DFT results

At the r²SCAN+rVV10 level, a single Si adatom on 1L-WSe2 (remark: not checked against measurements) shows an adsorption energy from the free atom (negative if bound) of -1.195 eV.